Computed values

Formula; System; Method; Remark; Result
near-interface Ge dangling-bond defect backed by one Ge and two Si at SiO2 on relaxed Si0.75Ge0.25(001); 0.9 Å into the Si0.75Ge0.25 from interface 1, total charge +1, reaction: Ge-H + H in a bond of the channel → bare Ge + H2; r²SCAN + harmonic transition-state theory; "one path at one site in one model; only H's modes are counted; no tunnelling; the same calculation in HSE06 missed its lab check"; "factor by which the forward reaction is faster with hydrogen than with deuterium at 125 °C 3.2; factor by which the forward reaction is faster with hydrogen than with deuterium at 400 °C 2.0; factor by which the reverse reaction is faster with hydrogen than with deuterium at 125 °C 4.1; factor by which the reverse reaction is faster with hydrogen than with deuterium at 400 °C 2.7"
Si DB backed by three Si atoms near the Si(001)/Si2N2O interface; 1.0 Å into the Si from interface 2, total charge 0, reaction: Si-H → H in one of that atom's back bonds; r²SCAN + harmonic transition-state theory; "one path at one site in one model; only H's modes are counted; no tunnelling; the same calculation in HSE06 missed its lab check"; "factor by which the forward reaction is faster with hydrogen than with deuterium at 125 °C 1.9; factor by which the forward reaction is faster with hydrogen than with deuterium at 400 °C 1.6; factor by which the reverse reaction is faster with hydrogen than with deuterium at 125 °C 1.5; factor by which the reverse reaction is faster with hydrogen than with deuterium at 400 °C 1.4"
Si dangling bond (O_3≡Si•) near the nitrided SiO2/Si(110) interface; 6.1 Å into the amorphous SiO2 from interface 1, total charge 0, reaction: Si• + H2 → Si-H + H; r²SCAN + harmonic transition-state theory; "one path at one site in one model; only H's modes are counted; no tunnelling; the same calculation in HSE06 missed its lab check"; "factor by which the forward reaction is faster with hydrogen than with deuterium at 125 °C 5.1; factor by which the forward reaction is faster with hydrogen than with deuterium at 400 °C 3.0; factor by which the reverse reaction is faster with hydrogen than with deuterium at 125 °C 2.2; factor by which the reverse reaction is faster with hydrogen than with deuterium at 400 °C 1.8"
missing O atom near the interface of amorphous HfO2 with amorphous InGaZn4O7; 1.8 Å into the amorphous InGaZn4O7 from interface 1, total charge +1, reaction: H in the O vacancy → the vacancy + H on a nearby anion; r²SCAN + harmonic transition-state theory; "one path at one site in one model; only H's modes are counted; no tunnelling; not checked against measurements"; "factor by which the forward reaction is faster with hydrogen than with deuterium at 125 °C 2.0; factor by which the forward reaction is faster with hydrogen than with deuterium at 400 °C 1.6"
regular O atom near the amorphous Al2O3/bixbyite In2O3(001) interface; 1.1 Å into the amorphous Al2O3 from interface 2, total charge +1, reaction: O-H → H on another O, sought towards the channel's middle; r²SCAN + harmonic transition-state theory; "one path at one site in one model; only H's modes are counted; no tunnelling; not checked against measurements"; "factor by which the forward reaction is faster with hydrogen than with deuterium at 125 °C 3.6; factor by which the forward reaction is faster with hydrogen than with deuterium at 400 °C 2.3; factor by which the reverse reaction is faster with hydrogen than with deuterium at 125 °C 3.6; factor by which the reverse reaction is faster with hydrogen than with deuterium at 400 °C 2.4"
near-interfacial regular Si-O bond in model 2 of the amorphous SiO2/InGaZnO4 stack, both layers being amorphous; 2.1 Å into the amorphous SiO2 from interface 1, total charge 0, reaction: Si-O + a free H atom → Si• + H-O; r²SCAN + harmonic transition-state theory; "one path at one site in one model; an end point may not be fully relaxed; a higher saddle may be missing; more than one step, with one saddle converged; only H's modes are counted; no tunnelling; not checked against measurements"; "factor by which the forward reaction is faster with hydrogen than with deuterium at 125 °C 1.0; factor by which the forward reaction is faster with hydrogen than with deuterium at 400 °C 1.2"
Si dangling bond bonded to two Si atoms and one Ge atom near the interface of a HfO2/SiO2 gate stack on strained Si0.75Ge0.25(001), Si0.75Ge0.25 at the in-plane lattice constant of Si; 0.4 Å into the Si0.75Ge0.25 from interface 1, the upper (001) face of Si0.75Ge0.25 against SiO2, total charge 0, reaction: Si• + H2 → Si-H + H; r²SCAN + harmonic transition-state theory; "one path at one site in one model; the released atom ends up bonded, not free; a higher saddle may be missing; only H's modes are counted; no tunnelling; the same calculation in HSE06 missed its lab check"; "factor by which the forward reaction is faster with hydrogen than with deuterium at 125 °C 5.3; factor by which the forward reaction is faster with hydrogen than with deuterium at 400 °C 2.9"
near-interface Si dangling bond (back bonds: 2 Si, 1 O) in a HfO2/SiO2/Si(001) stack; 0.6 Å into the Si from interface 1, the upper (001) face of Si against SiO2, total charge +1, reaction: Si-H + H on an anion → bare Si + H2; r²SCAN + harmonic transition-state theory; "one path at one site in one model; only H's modes are counted; no tunnelling; the same calculation in HSE06 missed its lab check"; "factor by which the forward reaction is faster with hydrogen than with deuterium at 125 °C 2.6; factor by which the forward reaction is faster with hydrogen than with deuterium at 400 °C 1.8; factor by which the reverse reaction is faster with hydrogen than with deuterium at 125 °C 1.5; factor by which the reverse reaction is faster with hydrogen than with deuterium at 400 °C 1.7"
V_O near the interface of orthorhombic HfO2 with its (100) face on amorphous SiO2; 0.3 Å into the orthorhombic HfO2 from interface 1, total charge +1, reaction: H in the O vacancy → the vacancy + H on a nearby anion; r²SCAN + harmonic transition-state theory; "one path at one site in one model; only H's modes are counted; no tunnelling; not checked against measurements"; "factor by which the forward reaction is faster with hydrogen than with deuterium at 125 °C 2.7; factor by which the forward reaction is faster with hydrogen than with deuterium at 400 °C 1.9; factor by which the reverse reaction is faster with hydrogen than with deuterium at 125 °C 4.8; factor by which the reverse reaction is faster with hydrogen than with deuterium at 400 °C 2.7"
missing O atom near the interface of amorphous Al2O3 with amorphous In3GaZn2O8; 0.6 Å into the amorphous In3GaZn2O8 from interface 2, total charge +2, reaction: H in the O vacancy + H on a nearby anion → the vacancy + H2; r²SCAN + harmonic transition-state theory; "one path at one site in one model; a doubtful saddle; no saddle lies above both ends; the reactants have a lower arrangement; only H's modes are counted; no tunnelling; not checked against measurements"; "factor by which the forward reaction is faster with hydrogen than with deuterium at 125 °C 1.6; factor by which the forward reaction is faster with hydrogen than with deuterium at 400 °C 1.2"